{"formula": "alpha-quartz SiO₂", "case": "Li interstitial defect next to Si-site Zr (Liᵢ–Zr_Si), total magnetic moment 0 μB for q = +1 and 1 μB for q = 0", "xc": "HSE06 + one-dimensional multiphonon theory", "remark": "from an extrapolated curve; near or past the s-wave limit, so it only shows fast capture; depends on where the coupling is taken; such values missed their lab check badly, and real capture can be far faster", "direct multiphonon capture cross-section at 300 K (electron capture at charge +1) [cm²]": 4.9e-13, "direct multiphonon capture cross-section at 150 K (electron capture at charge +1) [cm²]": 8.2e-13, "direct multiphonon capture cross-section at 450 K (electron capture at charge +1) [cm²]": 3.8e-13, "direct multiphonon capture coefficient at 300 K (electron capture at charge +1) [cm³/s]": 8.2e-06, "activation energy of the capture cross-section near 300 K (electron capture at charge +1) [eV]": -0.02}